Computed values

At the r2SCAN meta-GGA level, TaMoN on c-BN(110) shows an interfacial energy γ of 2.54 J m⁻².